Computed values

Crystal, Space group, System, Functional, Remark, Result
unsupported (001) thin film of brookite-phase TiO₂ with 6 cation layers, -, "indexed with a = 9.2 Å, b = 5.4 Å, c = 5.1 Å, no adsorbates", r2SCAN+rVV10, not checked against measurements, "spacing between cation layers 1 and 2 (counted from the surface, mean of both faces) 2.794 Å; spacing between cation layers 2 and 3 (counted from the surface, mean of both faces) 2.548 Å; spacing between cation layers 3 and 4 (counted from the surface, mean of both faces) 2.556 Å"
the gas-phase reaction Ti(CH3)Cl3 → TiCl3 + CH3, -, -, a collision-limit estimate on CCSD(T)//PBE0-D3(BJ) with Lindemann falloff, not checked against measurements, "log10 of an upper bound on the rate constant in s⁻¹ (300 °C, in 100 Pa of N2) -3.2"
C, Fd3̄m, "sulfur on a lattice site (S_C), global-minimum configuration found for each charge state", DFT-r2SCAN, -, "isotropic principal value of the elastic dipole (positive if it expands the crystal) (charge +2, Fermi level at the valence band top) 22.0 eV"
an O vacancy holding one H in amorphous In-Zn oxide (In:Zn = 5:1), -, "charge 0, with H bonded to Zn at 1.79 Å, In at 2.03 Å, and 2.67 Å from the nearest O", DFT-r2SCAN, a learned potential made the glass, Bader charge of H -0.47 e
CaNi2Si2, I4/mmm, -, DFT-PBEsol, not checked against measurements, "product ρλ of resistivity and mean free path (constant mean free path, along a) 8.67 ×10⁻¹⁶ Ω m²; product ρλ of resistivity and mean free path (constant mean free path, along c) 11.1 ×10⁻¹⁶ Ω m²; product ρλ of resistivity and mean free path (constant mean free path, averaged over directions) 9.34 ×10⁻¹⁶ Ω m²"
amorphous phase of InGaZnO₄ (3 K/ps quench), -, "In atom (bonded to 6 O at 2.05 to 2.42 Å), non-defective cell, melt-quench realization 3", HSE06 on r2SCAN geometries, "such values missed their lab check, which had only other elements; a learned potential made the glass", quadrupole coupling C_Q of ¹¹⁵In 290 MHz
amorphous In-Ga-Zn-O (In:Ga:Zn = 3:1:1), -, "O atom (bonded to 3 In and 1 Ga; 3.86 Å from the defect) at an O vacancy holding two H (charge +2; as one H on metal and a hydroxyl; the missing O was bonded to 3 In; nearest metals In at 1.8 Å, In at 2.5 Å, In at 2.7 Å, Zn at 3.3 Å and In at 3.5 Å)", DFT-r2SCAN, such values missed their lab check; a learned potential made the glass, quadrupole coupling C_Q of ¹⁷O 2.21 MHz; field-gradient asymmetry η 0.51
a Si dangling bond (backed by three Si) near the interface of HfO2/nitrided SiO2 on Si(001), -, "0.5 Å into the Si from interface 4, the lower (001) face of Si against SiO2", DFT-HSE06, one site in one model; this method failed its lab check; includes rebonding, vertical level above valence band of Si (charge +1 to 0) 0.26 eV; relaxation energy after the vertical transition (charge +1 to 0) 0.25 eV; mass-weighted displacement ΔQ between the charge states (+1/0) 3.9 amu^½ Å
scission of surface-bound CCHCH₂CCCHCHC into surface-bound CHCHCCCH₂CHC and a carbon adatom on Ir(111), -, -, optB88-vdW//rev-vdW-DF2, the same calculation in rev-vdW-DF2 missed its lab check, activation barrier from the adsorbed reactant 1.75 eV
amorphous HfO₂ with 6.7 OH/nm², -, "reaction [I]* + HfCp(NMe2)3 → NMe2* + [I]Hf(C5H5)(NMe2)2 (HfCp(NMe2)3 = (cyclopentadienyl)tris(dimethylamido)hafnium) at a full inhibitor layer of iodoethane (bound by EtI → C2H5* + I*; 1.7 per nm²), in-plane cell area 1.19 nm², pressure of the gas 10 Pa", transition-state theory on ωB97M-V//r2SCAN+rVV10, "not checked against measurements; from a constrained structure, not a true saddle; one patch of a glass that a learned potential made; other bonds change too; with estimated vibrations", "log10 of the net rate per site in s⁻¹, ignoring competing reactions (150 °C) -7.8; log10 of the net rate per site in s⁻¹, ignoring competing reactions (250 °C) -7.7; log10 of the net rate per site in s⁻¹, ignoring competing reactions (350 °C) -7.6"
adsorbate-free Co(0001), -, "reaction aniline → NHPh* + H* (dissociative adsorption), periodic surface cell, 0.84 nm²", transition-state theory on rev-vdW-DF2//r2SCAN+rVV10, r2SCAN+rVV10 missed its lab check on barriers, "log10 of the rate constant of crossing the barrier in s⁻¹ (from the adsorbed state, 100 °C) 4.3; log10 of the rate constant of crossing the barrier in s⁻¹ (from the adsorbed state, 200 °C) 6.2; log10 of the rate constant of crossing the barrier in s⁻¹ (from the adsorbed state, 300 °C) 7.4; log10 of the rate constant of crossing the barrier in s⁻¹ (from the adsorbed state, 400 °C) 8.3"
"substitutional Y–S vacancy complex, with Y at the Mo site, in freestanding monolayer 2H-MoS₂", -, -, rev-vdW-DF2, not checked against measurements, binding energy (positive if they attract) (between neutral defects) 0.69 eV
the gas-phase dissociation AlBr3(PMe3) → AlBr3 + PMe3, -, -, PBE0-D3(BJ)//ωB97X-D3(BJ), not checked against measurements, bond dissociation energy at 0 K 1.74 eV
a-Si₃N₄ with 4.3 NH₂/nm² and 4.3 NH/nm², -, "reaction [C2H3O2]* + Mo(NtBu)2(NMe2)2 → NMe2* + [C2H3O2]Mo(NtBu)2(NMe2) (Mo(NtBu)2(NMe2)2 = bis(tert-butylimido)bis(dimethylamido)molybdenum) at a full inhibitor layer of acetic acid (bound by AcOH + NH2* → C2H3O2* + NH3; 4.3 per nm²), less one molecule per cell,, in-plane cell area 1.16 nm², pressure of the gas 10 Pa", transition-state theory on optB88-vdW//r2SCAN+rVV10, not checked against measurements; an unconfirmed saddle; its edge-sharing tetrahedra may be unusually reactive; one patch of a glass that a learned potential made; the slab has a lower form; with estimated vibrations, "log10 of the net rate per site in s⁻¹, ignoring competing reactions (150 °C) -21.0; log10 of the net rate per site in s⁻¹, ignoring competing reactions (250 °C) -18.3; log10 of the net rate per site in s⁻¹, ignoring competing reactions (350 °C) -16.4"
B2 LiTl, -, -, PBEsol + Boltzmann transport with electron-phonon scattering, the same calculation in r2SCAN missed its lab check on Hall coefficients for a constant mean free path; may not be converged; the phonons aren't converged, ordinary weak-field Hall coefficient at 295 K (negative if electron-like) -0.061 ×10⁻¹⁰ m³/C; phonon-limited Hall mobility at 295 K 0.58 cm²/(V s)
amorphous In-Ga-Zn oxide (In:Ga:Zn = 2:3:1), -, "In atom (neighbours O at 2.12, 2.20, 2.22, 2.25, 2.28 and 2.33 Å; nearest metal Zn at 3.15 Å; 4.9 Å from the defect) at an O vacancy (charge +1; the missing O was bonded to 2 In and 2 Ga; nearest metals In at 2.0 Å, In at 2.4 Å, Ga at 2.4 Å, Ga at 2.7 Å and Zn at 3.1 Å)", HSE06 on r2SCAN geometries, not checked against measurements; a learned potential made the glass; it may ionize in a larger cell; this method's Ga and In couplings were 30 to 70% too small in two measured radicals; the isotropic part lacks core polarization; this form is never the stable one in HSE06, isotropic ¹¹⁵In hyperfine coupling 131 MHz; principal ¹¹⁵In hyperfine value (smallest in size) 129 MHz; principal ¹¹⁵In hyperfine value (middle in size) 129 MHz; principal ¹¹⁵In hyperfine value (largest in size) 133 MHz
polar orthorhombic (Pca21) ZrO2 with Si on 6.25% of the cation sites, -, "(111) film at -1% biaxial strain, one quasi-random Zr30Si2O64 cell, uniform polarization reversal with the polar and spacer layers swapping roles", DFT-PBEsol, the same calculation in r2SCAN+rVV10 missed its lab check; real films switch at far lower fields, intrinsic coercive field from the path's steepest slope (forward) 6.6 MV/cm; intrinsic coercive field from the path's steepest slope (backward) 10.5 MV/cm
Mo(NH2)F5 adsorbed on Mo/N-terminated β-Mo2N(001), -, -, rev-vdW-DF2, -, shortest bond from adsorbate Mo to surface Mo 3.12 Å; shortest bond from adsorbate F to surface Mo 2.03 Å; shortest bond from adsorbate N to surface Mo 2.16 Å; longest Mo-F bond length within the adsorbate 2.13 Å; Mo-N bond length within the adsorbate 2.08 Å; N-H bond length within the adsorbate 1.03 Å
the gas-phase reaction Fe(nacnac)2 → Fe(nacnac) + nacnac, -, "nacnac: N,N'-dimethyl-2,4-pentanediiminato", PBE0-D3(BJ), a ground state's spin is unsure, Fe-N distance to the leaving ligand in the reactant 1.995 Å; total Wiberg-Mayer bond order to the leaving ligand 0.73; Bader charge on the leaving ligand in the reactant -0.68 e; electronic dissociation energy to unrelaxed fragments 522 kJ/mol
initially bare monoclinic ZrO₂ (1̄11) surface after exchanging 6.8 O nm⁻² for 2 Br apiece, -, 1.33 nm^2 surface supercell, r2SCAN+rVV10, "a rebuilt layer, which a real surface needn't reach", mean Bader charge before the modification (surface Zr bonded to 1 Br of the added atoms) 2.66 e; mean Bader charge after the modification (surface Zr bonded to 1 Br of the added atoms) 2.63 e; mean length of the intact back bonds to O before the modification (surface Zr bonded to 1 Br of the added atoms) 2.157 Å; mean length of the intact back bonds to O after the modification (surface Zr bonded to 1 Br of the added atoms) 2.131 Å
Si₅₂N₅₆H₁₆ model of Si-rich a-SiN:H with 13% hydrogen content, -, "reaction Si-Si + HF → Si-F + H-Si of one molecule with one Si-Si bond, at one 2.44 Å bond picked for a low product, with the attacked Si bonded to 3 N and 1 Si, and the leaving Si to 3 N and 1 Si at angles of 90°, 114° and 119° to the bond", rev-vdW-DF2 on r2SCAN+rVV10 geometries, "barely checked against measurements; the glass is a bond-switching model; probably about 0.2 eV too low, to judge by coupled cluster on molecules; the highest of 2 saddles; a higher saddle may lie on the way", transition-state energy (relative to the free gas and the empty glass) 1.37 eV; activation barrier (from the molecule's lowest state beside the bond) 0.54 eV
amorphous solid Mo₇₂N₁₈O₁₀, -, rapidly cooled from the liquid state, r2SCAN on PBEsol geometries, a learned potential made the glass, rough share of the projected density of states at the Fermi level (on Mo) 96 %; rough share of the projected density of states at the Fermi level (on N) 2 %; rough share of the projected density of states at the Fermi level (on O) 2 %
HF-induced Si–C bond scission in Si(OSiH₃)₂(OH)–CH₃ (low-k OSG cluster model) in water, -, "extra explicit waters: 3, etchant: 1 M, mechanism: associative", LC-ωPBE-D3(BJ)/SMD//B3LYP-D4, this method missed its lab check; the change with temperature is unreliable, "log10 of the Eyring rate per bond in s⁻¹ (80 °C, 1 mol/L of etchant) -14.7"
TiF₄, Pnma, -, rev-vdW-DF2, has imaginary modes, "highest phonon frequency, without LO-TO splitting 805 cm-1; zero-point energy 0.056 eV/atom; vibrational entropy at 298 K per mole of formula units 128.3 J/(mol K)"